When the (001) surface plane of K2Ag2GeS4 (Fddd) (slab thickness = 15.5 Å) is calculated with LDA, the computed band gap is 1.81 eV.
When the (100) surface plane of Ga2BiSbO8 (Cmmm) (slab thickness = 9.7 Å) is calculated with LDA, the computed band gap is 0.00 eV.
When a (010) slab of HgGa2Se2 (thickness ≈ 9 Å, indexed as {11-20} in the underlying hexagonal cell) is calculated with r2SCAN, the ionization potential is 5.15 eV.
We ran r2SCAN on Cs2ZnSnTe3Se (Cm) and found that its formation energy per atom is -0.84 eV atom⁻¹.
We ran PBEsol on Ta-site In (In_Ta) in tantalum pentoxide (Cmmm) (substituted fraction x = 1/12) and found that its substitution energy E_sub is 8.41 eV.
We ran MACE-MPA-0 (machine-learned potential) on a neutral vacant Ru site (Va_Ru) in YRuZn2 (I4/mmm) (32-site supercell, all Δμ = 0 relative to the elemental phases) and found that its defect formation energy is 0.84 eV.
When IrO2 (Pa-3) is calculated with r2SCAN+rVV10, the density of states within about 0.4 eV of the Fermi energy is 0.622 states/eV per atom.
We ran r2SCAN+SOC on S substituting for Se (site 1 of 2) in Sc8C3Se4O (R-3m) (1 in 8) and found that its density of states within about 0.4 eV of the Fermi energy is 0.279 states/eV per atom.
When the (010) surface plane of Sc2InN3 (C2/c) (slab thickness = 9.6 Å) is calculated with GAM, the CBM depth below vacuum is 3.60 eV.
When Se substituting for Sb in GaAl2P2Sb (Imm2) (1 in 5) is calculated with r2SCAN, the substitution energy E_sub is -0.39 eV.
We ran HSE06 on Cr substituting for Si in A15 Mo3Si (Pm-3n) (1 in 8) and found that its substitution energy E_sub is 2.44 eV.
When the (100) surface of Ag2CuSbSe4 (I-42m) (8.6 Å film) is calculated with rev-vdW-DF2, the density of states within about 0.2 eV of the Fermi energy is 0.528 states/eV per atom.